First-principles data

At the HSE06 hybrid DFT level, the F–Be complex (F_{i}–Be_{Si}) in 4H-SiC (ground-state configuration in each charge state) (remark: not checked against measurements) shows a defect relaxation volume for q = 0 of 8.8 Å^3, a slope of the defect formation energy versus biaxial strain in the (001) plane (tensile positive) for charge state 0 of -119 meV/%, a lowest slope of formation energy vs. tensile strain among defect orientations, uniaxial stress along [100], charge 0 of -64 meV/% and a highest slope of formation energy vs. tensile strain among defect orientations, uniaxial stress along [100], charge 0 of -12 meV/%.
According to r2SCAN meta-GGA, a V_O–2F complex near the Al2O3/Ga-terminated GaAs(001) interface (0.1 Å into the amorphous Al2O3 from interface 1, the upper cation-terminated (001) face of GaAs against Al2O3) (remark: one site in one model; includes a wider rearrangement of the stack; not checked against measurements) has a binding energy against dissociation into 2 free F atoms (positive = bound), with charge 0 conserved of 10.36 eV.
At the TASK level, a near-interface Ge vacancy, SiO2 on relaxed (001) Si0.25Ge0.75 (at a depth of 3.3 Å in the Si0.25Ge0.75 from interface 2, with 3 Ge + 1 Si as nearest neighbors) (remark: one site in one model; one charge is only metastable; the defect moves or rebonds away from this site; a nearby site is lower; a lower state of another sort isn't counted; its rebonding leaves an atom further out short of a bond; not converged with the cell's size; the same calculation in HSE06 missed its lab check) shows a -2/-4 trap level above the Si0.25Ge0.75 valence band edge of 0.86 eV.
At the LC-ωPBE-D3(BJ)/SMD//B3LYP-D4 with no outer waters level, the aqueous conversion of [TiO(C4H6O5)(H2O)4]²⁺ (distorted octahedral, singlet, ligand bound by 1 carboxyl O, protonated at alcohol O and carboxyl O ×2) to [Ti(C4H4O5)(H2O)4]²⁺ (octahedral, singlet, ligand bound by 1 alcohol O and 1 carboxyl O, protonated at carboxyl O) (balanced by liquid water; ligand, in any protonation state: L-malate) (remark: not checked against measurements) shows a standard Gibbs free energy change at 25 °C of -4.3 kJ mol⁻¹.
At the HSE06-D3(BJ) on r²SCAN+rVV10 geometries level, a bilayer of H-WSTe (S-W-Te from the bottom) midway between AbA BcB and AbA CaC stacking (site order: bottom to top, uppercase = anion) (remark: not checked against measurements) shows a potential step ΔV (upper minus lower vacuum) of 2883.4 mV.
At the PBEsol ΔSCF on r²SCAN+rVV10 geometries level, a surface Ru atom (bonded to 9 Ru, and to O of the adsorbate; 0.1 Å above the adsorbate-free surface's top heavy atom) beside intact adsorbed Hf(MeCp)2Me(OMe) on clean Ru(0001) (adsorbate coverage of 0.63 per nm²) (remark: its lab check passed, but had no case like this; partly dissociated, with a bond stretched by over 18%; at best metastable, as a reacted form is lower) shows a Ru 3d5/2 core-level binding energy relative to E_F (calibrated against one experimental peak) of 279.84 eV and a Ru 3d5/2 core-level shift with respect to the substrate line of -0.15 eV.
According to DD-RSH-CAM, an interstitial Pd atom (Pd_{i}) in ordered Mg0.125Zn0.875Se (F-43m, no. 216) (ordered alloy) (remark: a lower state may be missing; less sure for a partly filled d or f shell; this method missed its lab check) has a trap level E_t − E_v (+1/0) of 1.35 eV and a trap depth E_c − E_t (+1/0) of 1.85 eV.
At the r2SCAN meta-GGA level, an O atom (bonded to 1 Ga and 2 Zn; 3.93 Å from the defect) at interstitial H (charge -1; as H on metal; nearest metals Ga at 1.5 Å, Ga at 2.6 Å, Zn at 2.9 Å, Zn at 3.0 Å and Ga at 3.1 Å) in amorphous Ga-Zn oxide (Ga:Zn = 1:2) (remark: not checked against measurements; a learned potential made the glass; usually not the lowest form at this charge; includes a lasting rearrangement of the glass; without the cell's charged background, about 0.2 eV higher per unit of positive charge; with the core hole its sign may differ) shows an initial-state O 1s core-level shift (CLS) from the mean O binding energy in the defect-free film of -0.66 eV and an O 1s BE shift (initial state only, same atom, defective minus pristine) of 0.30 eV.
According to r2SCAN meta-GGA, BaF2 (Fm-3m) (fluorite-type structure, in shear on (111) along [11-2], other stresses relaxed) (remark: past the first instability in r2SCAN; on a coarse k-mesh that may miss the band edges) has a band-gap energy at the highest point of the r2SCAN stress–strain curve of 5.90 eV.
At the binary-encounter-Bethe (BEB) theory on Hartree-Fock orbitals with an ωB97M-V threshold level, gaseous Mg(OH)(OtBu) (name: (tert-butoxo)(hydroxo)magnesium) (remark: this method missed its lab check) shows a peak total electron-impact ionisation cross-section of 16.8 Å².
At the r²SCAN+rVV10//rev-vdW-DF2 level, the AlH(CH3)2Cl* + NiCl* → AlH(CH3)Cl* + Ni(CH3)Cl* step on the (10-11) surface of Ni2Al3 with Al termination (remark: the same calculation in rev-vdW-DF2 missed its lab check) shows an E_a relative to separately adsorbed reactants of 0.71 eV.
According to DFT (PBEsol), randomly distributed Ir_Ti substitutional defects in TiSi2 (Fddd, no. 70) (11.9 defects per 100 lattice sites, i.e. 36% of the Ti sublattice) (remark: a cell changed shape, which a film might not allow) has a typical Ir–Ir nearest-neighbor distance of 3.54 Å, a typical interatomic distance from iridium to the closest titanium atom of 3.03 Å, a typical interatomic distance from iridium to the closest silicon atom of 2.45 Å, a typical Ti–Ti nearest-neighbor distance of 3.15 Å, a typical interatomic distance from titanium to the closest silicon atom of 2.53 Å and a typical Si–Si nearest-neighbor distance of 2.48 Å.
According to r²SCAN+rVV10, the band of the bend of NH bonded to Ru and Si (mixed with the bend of CH bonded to two C and Ru; the higher in wavenumber of 2 such; one mode per cell) at the reacting site after the step N-H* + RuCp2 → N-Ru(C5H5)* + CpH on β-Si3N4(0001) with 6.0 NH2 and 6.0 NH per nm² (1.5 nm² cell) (remark: the product may have lower forms) has a proportion of the band due to the named motion of 56 %.
According to r²SCAN+rVV10, a free-standing (101) slab of tetragonal (P42/nmc) HfO2 with 6 cation layers (indexed on a 3.6 × 3.6 × 5.2 Å cell, with 2 H2O taken up on each face, doped with 2 La for Hf and 1 O vacancy per 45 Å² cell, dopants in the second cation layer at the face with the lower vacuum level before doping) (remark: this method missed its lab check; the doped film is only metastable with the dopants in the middle) has a segregation energy, E(La at site) − E(La at slab centre) of -0.089 eV per La.
According to r2SCAN meta-GGA, MgZnO2 (Pmc21) with 6.25% of the Mg sites occupied by Mo (1.3×10²¹ cm⁻³) (ordered alloy, periodic array of neutral dopants, at the undoped r2SCAN lattice, site symmetry 1, no spin-orbit coupling) (remark: the same calculation in HSE06 missed its lab check; another form is close in energy, and other methods may prefer it) has a theoretical E_g(charged) − E_g(neutral) for the undoped host with as many extra electrons in jellium of -0.030 eV, a blue shift of the absorption edge of the undoped host at the same electron concentration in jellium of 1.085 eV, a conductivity effective mass of the undoped host with an equal electron concentration in jellium of 0.505 m_0 and an unscreened Drude plasma energy with the dopants replaced by jellium at the same free-electron density of 1.90 eV.
At the PBEsol on r²SCAN geometries level, Os incorporated on the Al sublattice (Os_{Al}) in IrAl (Pm-3m, no. 221) (remark: not checked against measurements) shows a solution energy of Os relative to bulk Os and bulk Al of 4.79 eV.